Simulation summary

Task: estimate the vdW-DF-cx result for a sheet of USbAsO6 (remark: doubtful).
Answer: ionization potential 6.3 eV

Task: estimate the PBEsol result for a nanosheet of FIPb.
Answer: ionization potential 6.5 eV

Q: What does PBEsol give for a nanosheet of Ge2SeTe (-0.75% in-plane biaxial strain) (remark: doubtful)?
A: The ionization potential is 4.1 eV.

Task: estimate the rev-vdW-DF2 result for a sheet of Sn2SeTe.
Answer: ionization potential 4.2 eV

Task: estimate the HISS+SOC result for a nanosheet of Hf4Se10Zr (+3% in-plane biaxial strain).
Answer: ionization potential 6.6 eV

Q: What does WC give for a nanosheet of MoS3TeW (+0.8% in-plane biaxial strain) (remark: doubtful)?
A: The ionization potential is 5.8 eV.

Task: estimate the r²SCAN result for a nanosheet of GeSb4Se8Sn (remark: doubtful).
Answer: ionization potential 5.6 eV

Task: estimate the N12-SX result for a sheet of HfZrTi2Se8 (-0.5% uniaxial strain in its plane, at right angles to a shortest lattice vector).
Answer: ionization potential 5.6 eV